First-principles data

low-density amorphous form of SiO2, one Xe atom, at one cell's bottleneck, in a ring of 8 Si and 8 O atoms, centred 2.7 Å from the nearest atom of the undisturbed glass, closest contact Xe to O 3.03 Å by rev-vdW-DF2 on r²SCAN+rVV10 geometries (remark: not checked against measurements; the glass is a bond-switching model) → overall permeation barrier along the optimal minimum-energy path (MEP) through the glass, referenced to the isolated gas species 0.50 eV, percolation barrier for diffusion through the glass, measured from the deepest site 0.86 eV